Calculated properties

Within N12, Ga$_{2}$Al$_{3}$Sb$_{2}$P$_{3}$ [Cm] is found to have an energy of mixing ΔE$_{mix}$ (reference states: Ga$_{2}$Al$_{3}$Sb$_{5}$ and Ga$_{2}$Al$_{3}$P$_{5}$, both in space group Cm) of 39.24 meV per atom.